Computed values

r2SCAN molecular dynamics gives one impact of a neutral 25 eV Ar atom on β-phase Si₃N₄(0001) functionalized with 6.0 NH₂ nm⁻² and 6.0 NH nm⁻² (incident along the normal, on a line that passes 1.55 Å from H 0.1 Å above the top and 0.40 Å from H 0.8 Å below the top, slab at 0 K, depths below the host's highest atom, negative above it) (remark: one trajectory, not a mean) a projectile KE after 1.2 fs of 25.03 eV, a projectile KE after 7.1 fs of 24.91 eV, a projectile KE after 13 fs of 24.25 eV, a projectile KE after 19 fs of 21.70 eV, a projectile KE after 26 fs of 13.52 eV and a projectile KE after 28.7 fs of 9.77 eV.
r2SCAN molecular dynamics predicts that one impact of a neutral 25 eV Cl atom on Si(100)-(2×1), with one F on each dimer atom (incident along the normal, on a line that passes 1.31 Å from Si 2.5 Å below the top and 0.63 Å from Si 3.9 Å below the top, slab at 0 K, depths below the host's highest atom, negative above it) (remark: one trajectory, not a mean) has a projectile KE after 33.2 fs of 25.47 eV, a projectile KE after 38.6 fs of 24.39 eV, a projectile KE after 62.6 fs of 5.89 eV, a projectile KE after 125.6 fs of 0.80 eV, a projectile KE after 237.1 fs of 1.14 eV and a projectile KE after 343.9 fs of 0.15 eV.
r2SCAN molecular dynamics gives one impact of a neutral 35 eV Ar atom on Mo(110) + 0.5 ML O (3-fold hollow, 2×1) (incidence angle 0° from the normal, aiming point displaced 0.1 Å from the centre of the widest gap between the outermost atoms, closest approach of the incident line 1.57 Å to Mo 0.1 Å down and 1.60 Å to Mo 0.1 Å down from the top, substrate temperature 0 K, depths taken below the uppermost host atom, with negative values above it) (remark: one trajectory, not a mean) a projectile KE after 36.5 fs of 7.57 eV, a projectile KE after 51.4 fs of 0.49 eV, a projectile KE after 74.4 fs of 2.84 eV, a projectile KE after 104.3 fs of 4.11 eV, a projectile KE after 132.5 fs of 4.64 eV and a projectile KE after 159.8 fs of 4.71 eV.
r2SCAN molecular dynamics predicts that one impact of a neutral 5 eV F atom on (100) face of TiN with no adsorbed species (0 K slab, normal-incidence trajectory whose line lies 1.08 Å from N at the top and 1.12 Å from Ti 0.2 Å under the top, taken at the projectile's force maximum) (remark: the total energy wasn't well conserved; one trajectory, not a mean) has an E_kin,proj of 1.02 eV.